Computed values

formula  theory  remark  Δ‡H at 298 K (one step) [kJ mol⁻¹]  Δ‡S (one step, 298 K, 1 bar) [J/(mol K)]
the gas-phase reaction Ti(NEt2)4 → TiH(NEt2)3 + EtN=CHMe  PBE0-D3(BJ)  not checked against measurements  190.9  -30